Formula, Symmetry, System, Functional, Result, measured
WRu2Co, P4/mmm, -, DFT (r2SCAN), crystal density 13.99 g cm⁻³; average nearest-neighbour interatomic distance 2.648 angstrom; unit cell dimension a 3.765 angstrom; c-axis length 3.726 angstrom; mean bond length between the W site and its 12 nearest neighbours 2.653 angstrom, -
gallium trichloride (GaCl₃), "P1̄, no. 2", -, r²SCAN+D3(BJ), crystal density 2.526 g cm⁻³; average nearest-neighbour interatomic distance 2.160 angstrom; longest Ga bond length in the first coordination shell 2.304 angstrom, density 2.47 g/cm³ (triclinic)
V4CN3, Pmm2, -, DFT (r2SCAN), crystal density 6.189 g cm⁻³; average nearest-neighbour interatomic distance 2.061 angstrom; unit cell dimension a 2.632 angstrom; cell length b 5.511 angstrom; c-axis length 4.769 angstrom; mean bond length between the V site and its 6 nearest neighbours 2.064 angstrom, -
Al1 C1 Ta1 Zr1, "P6̄m2, no. 187", -, DFT (r2SCAN), crystal density 8.268 g cm⁻³; average nearest-neighbour interatomic distance 2.400 angstrom; unit cell dimension a 3.180 angstrom; c-axis length 14.27 angstrom; mean bond length between the Zr site and its 3 nearest neighbours 2.279 angstrom, -
AgIn2PS2, I-4m2, -, DFT (r2SCAN), crystal density 4.788 g cm⁻³; average nearest-neighbour interatomic distance 2.520 angstrom; unit cell dimension a 4.102 angstrom; c-axis length 17.83 angstrom; mean bond length between the P site and its 4 nearest neighbours 2.535 angstrom, -
ordered CdTe₀.₂₅Se₀.₇₅, "P4̄3m, no. 215", -, DFT (PBEsol), crystal density 5.690 g cm⁻³; average nearest-neighbour interatomic distance 2.667 angstrom; unit cell dimension a 6.194 angstrom; avg. distance from Te to its 4 NNs 2.777 angstrom; avg. distance from Se to its 4 NNs 2.652 angstrom, -
CsRbAu2O4, Amm2, -, DFT (r2SCAN), crystal density 6.017 g cm⁻³; average nearest-neighbour interatomic distance 2.229 angstrom; unit cell dimension a 6.046 angstrom; cell length b 4.957 angstrom; c-axis length 12.46 angstrom; avg. distance from Rb to its 6 NNs 3.030 angstrom, -
ordered In₀.₂₅Ga₀.₅Al₀.₂₅As, "I4̄2m, no. 121", -, DFT (r2SCAN), crystal density 5.000 g cm⁻³; average nearest-neighbour interatomic distance 2.478 angstrom; unit cell dimension a 5.777 angstrom; c-axis length 11.56 angstrom; mean bond length between the As site and its 4 nearest neighbours 2.504 angstrom, -
Hf1 N2 Ru1 Ti2, "Pm, no. 6", -, DFT (r2SCAN), crystal density 8.857 g cm⁻³; average nearest-neighbour interatomic distance 2.069 angstrom; unit cell dimension a 4.720 angstrom; cell length b 3.027 angstrom; c-axis length 5.295 angstrom; β angle of the conventional unit cell 91.35 deg, -
O6 Sb1 Sc1 Sr2, "Fm3̄m, no. 225", -, DFT (r2SCAN), crystal density 5.545 g cm⁻³; average nearest-neighbour interatomic distance 2.154 angstrom; unit cell dimension a 8.065 angstrom; avg. distance from Sr to its 12 NNs 2.852 angstrom, O6 Sb1 Sc1 Sr2 (tetragonal): density 5.49 g/cm³
Ge1 Ni5, "P1̄, no. 2", -, DFT (PBEsol), crystal density 9.432 g cm⁻³; average nearest-neighbour interatomic distance 2.444 angstrom; avg. distance from Ge to its 12 NNs 2.483 angstrom, -
BeCd4S2Te3, R3m, -, DFT (r2SCAN), crystal density 5.263 g cm⁻³; average nearest-neighbour interatomic distance 2.529 angstrom; unit cell dimension a 4.311 angstrom; c-axis length 53.26 angstrom; mean bond length between the Be site and its 4 nearest neighbours 2.469 angstrom, -
alpha-tin, -, (001) in-plane biaxial strain of +1.2%, DFT (r2SCAN), crystal density 5.497 g cm⁻³; average nearest-neighbour interatomic distance 2.856 angstrom; shortest Sn nearest-neighbour distance 2.856 angstrom; longest Sn bond length in the first coordination shell 2.856 angstrom; strain along the (001) plane normal -1.136 %, "unstrained Sn (gray, Fd-3m): density 5.76 g/cm³"
GeTiO3, R-3, -, DFT (r2SCAN), crystal density 3.856 g cm⁻³; average nearest-neighbour interatomic distance 1.907 angstrom; unit cell dimension a 4.977 angstrom; mean bond length between the Ge site and its 6 nearest neighbours 2.691 angstrom, -
LaPd2SbAs, Cmcm, -, DFT (PBEsol), crystal density 8.783 g cm⁻³; average nearest-neighbour interatomic distance 2.699 angstrom; unit cell dimension a 6.401 angstrom; cell length b 10.52 angstrom; c-axis length 6.161 angstrom; mean bond length between the Pd site and its 8 nearest neighbours 2.839 angstrom, -
ordered Al₂Se₂.₅S₀.₅, "P1, no. 1", -, hybrid DFT (HSE06), crystal density 3.586 g cm⁻³; average nearest-neighbour interatomic distance 2.345 angstrom; unit cell dimension a 6.713 angstrom; cell length b 6.767 angstrom; c-axis length 7.298 angstrom; avg. distance from Se to its 2 NNs 2.384 angstrom, -
B1 Cl1 La2, "R3̄m, no. 166", -, DFT (r2SCAN), crystal density 5.171 g cm⁻³; average nearest-neighbour interatomic distance 2.883 angstrom; unit cell dimension a 4.123 angstrom; c-axis length 21.21 angstrom; mean bond length between the B site and its 6 nearest neighbours 2.791 angstrom, -
MgPb4Se4S, Immm, -, DFT (PBEsol), crystal density 7.541 g cm⁻³; average nearest-neighbour interatomic distance 2.880 angstrom; unit cell dimension a 4.149 angstrom; cell length b 6.028 angstrom; c-axis length 21.15 angstrom; avg. distance from S to its 6 NNs 2.917 angstrom, -
F4 Mg1 Tl2, "I4/mmm, no. 139", -, DFT (r2SCAN), crystal density 7.402 g cm⁻³; average nearest-neighbour interatomic distance 2.228 angstrom; unit cell dimension a 4.000 angstrom; c-axis length 14.27 angstrom; mean bond length between the Mg site and its 6 nearest neighbours 1.992 angstrom, "a = 4.007, c = 14.22 Å (K2NiF4 type)"
CdBeSeTe, P3m1, -, DFT (r2SCAN), crystal density 5.301 g cm⁻³; average nearest-neighbour interatomic distance 2.437 angstrom; unit cell dimension a 4.127 angstrom; c-axis length 13.93 angstrom; mean bond length between the Be site and its 4 nearest neighbours 2.426 angstrom, -
ordered LiAl₀.₅Ga₀.₅Se₂, "I4̄, no. 82", -, DFT (r2SCAN), crystal density 3.805 g cm⁻³; average nearest-neighbour interatomic distance 2.436 angstrom; unit cell dimension a 5.873 angstrom; c-axis length 10.79 angstrom; mean bond length between the Ga site and its 4 nearest neighbours 2.415 angstrom, -
Ga2 Pd1 Y3, "P4/mmm, no. 123", -, DFT (r2SCAN), crystal density 6.354 g cm⁻³; average nearest-neighbour interatomic distance 3.064 angstrom; unit cell dimension a 3.546 angstrom; c-axis length 10.65 angstrom; mean bond length between the Ga site and its 14 nearest neighbours 3.288 angstrom, -
Mg1 Pb2 S2 Se1, "P3̄m1, no. 164", -, hybrid DFT (HSE06), crystal density 6.607 g cm⁻³; average nearest-neighbour interatomic distance 2.855 angstrom; unit cell dimension a 4.068 angstrom; c-axis length 10.20 angstrom; mean bond length between the Mg site and its 6 nearest neighbours 2.716 angstrom, -
As2 Ba2 Mg2 O1, "I4/mmm, no. 139", -, DFT (r2SCAN), crystal density 4.894 g cm⁻³; average nearest-neighbour interatomic distance 2.566 angstrom; unit cell dimension a 4.431 angstrom; c-axis length 16.90 angstrom; mean bond length between the Mg site and its 2 nearest neighbours 2.216 angstrom, -